Simulation summary

| crystal | space group | case | theory | isotropic HFCC for ¹³C [MHz] | ¹³C anisotropic hyperfine parameter b (A∥ = a + 2b) [MHz] | spin density integrated over the atom's Voronoi cell [electrons] |
|---|---|---|---|---|---|---|
| C | Fd-3m | Cl on C's site, charge +1, spin 1, about C2v symmetry, nucleus: C with 4 C at 1.52 to 1.55 Å, 2.25 Å from the atom with the most spin, mean of 4 alike | PBEsol on HSE06 geometries | 16.5 | 1.49 | 0.029 |
| 4H-SiC | - | nitrogen-fluorine pair (N_C–F_C), 4H polytype, charge -1, spin 1/2, on the hexagonal site of C and the quasi-cubic site of C, about C1 symmetry, nucleus: C with 4 Si at 1.88 to 1.93 Å, 1.93 Å from the atom with the most spin | DD-PBE0 on HSE06 geometries | 24.2 | 2.80 | 0.039 |